Computed values

1. La3FeO6 (lanthanum iron oxide) in R3, No. 146, phosphorus replacing oxygen (PO) (next to 1 Fe and 3 La), 1 in 18: r2SCAN total spin moment ms of the cell 14 μB, largest single-site spin moment (m_max) 3.783 μB
2. ZrAlC2 (zirconium aluminum carbide) in P4/mmm, No. 123, (110) surface, 9.1 Å film: PBEsol E_vac − EF 4.21 eV
3. MgMnN2 (magnesium manganese nitride) in I-42d, No. 122, (110) surface, 6.4 Å film: MACE-MPA-0 (machine-learned potential) surface energy per unit area 1.10 J m⁻²
4. AlNbO4 (aluminum niobium oxide) in Cmmm, No. 65, (010) surface, 13.2 Å film: PBE mean nearest-neighbour (NN) spacing 1.916 Å, slab thickness d between the centres of the outermost atoms 12.59 Å, shortest interatomic distance d_min 1.853 Å
5. NbSe2 in P63/mmc, sheet, 1 layer: r2SCAN E_vac − EF 5.02 eV
6. ordered Cd0.75Hg0.25Te in P-43m, No. 215: PBEsol computed bandgap 0.24 eV [observed: Cd0.75Hg0.25Te (alloy, F-43m): optical gap 1.03 eV (film, electrodeposited, annealed at 300 C, optical absorption)]
7. AlVTe4 in P2/m, sheet, 1 layer: LDA (remark: doubtful) net magnetic moment μ 0.20 Bohr magnetons per atom
8. FeNi2Al3 intermetallic in P-3m1, No. 164: PBEsol electronic density of states near the Fermi level (within about 0.4 eV) 0.614 states/eV per atom, Voigt–Reuss–Hill shear modulus 57.66 GPa, polycrystalline Young's modulus (Hill) 156.2 GPa, highest Γ-point phonon frequency of the simulation cell 358.1 1/cm, directionally averaged bare plasma frequency 4.525 eV, ab-plane unscreened plasma frequency 4.603 eV
9. ordered Mg0.5Cd0.5HfRe2Fe2 in P1, No. 1: AM05 (remark: doubtful: it includes the strain energy of another functional's geometry) E_form -0.05 eV per atom
10. HfTa2Nb4N7 in C2/m: PBE a 10.34 Å, cell parameter along the b axis 3.094 Å, cell length c 9.629 Å
11. ordered In0.5Al0.5As0.5Sb0.5 in R3m, No. 160, (11-20) surface, 7.8 Å film: LDA (remark: doubtful: it includes the strain energy of another functional's geometry) surface energy per unit area 0.50 J m⁻²
12. YScIn2N4 (yttrium scandium indium nitride) in R-3m, No. 166, (11-20) surface, 5.0 Å film: PBEsol mean nearest-neighbour (NN) spacing 2.211 Å, slab thickness d between the centres of the outermost atoms 3.380 Å, shortest interatomic distance d_min 2.072 Å
13. ordered AgIn0.5Ga0.5Se2 in I-4, No. 82, (100) surface, 12.0 Å film: r2SCAN electron affinity 5.13 eV
14. α-YbH2, (110) surface, 7.4 Å film: r2SCAN (remark: 4f levels left out) computed bandgap 3.26 eV
15. HfMoN2 in P-6m2: SevenNet-l3i5 (machine-learned potential) (remark: without LO-TO splitting) highest Γ-point phonon frequency 695 1/cm
16. hexagonal Gd2O3 in P-3m1, No. 164, (0001) surface, 11.7 Å film: PBEsol electron affinity 2.86 eV [observed: Gd2O3 (Ia-3): electron affinity 2.5 eV]
17. InAs (indium arsenide) in Pa-3, No. 205: HSE03 computed bandgap 0.00 eV [observed: InAs (phase not stated): band gap 0.36 eV (direct, approximate value)]
18. ZrMoN2 (zirconium molybdenum nitride) in P-6m2, No. 187, neutral zirconium on the molybdenum site (ZrMo), 36-atom cell, from the pure elements: LAK (remark: doubtful: it includes the strain energy of another functional's geometry) formation energy E_f -2.44 eV
19. Sn2CGe in R3m, No. 160, (11-20) surface, 5.9 Å film: PBEsol computed minimum vertical band gap 0.400 eV
20. GaIn5AsSb5 in Cm, No. 8: PBE computed bandgap 0.00 eV
21. orthorhombic PdGe: PBEsol electronic density of states near the Fermi level (within about 0.4 eV) 0.287 states/eV per atom
22. GeSi7 in R3, neutral Si vacancy (site 1 of 3), 32-atom cell: r2SCAN electronic density of states near the Fermi level (within about 0.4 eV) 0.165 states/eV per atom
23. FeNiB2 (iron nickel boride) in Pmn2_1, No. 31: PBEsol electronic density of states near the Fermi level (within about 0.4 eV) 0.489 states/eV per atom
24. In, (001) film, about 7 Å thick, with Ag for the outermost In: PBE E_vac − EF 3.97 eV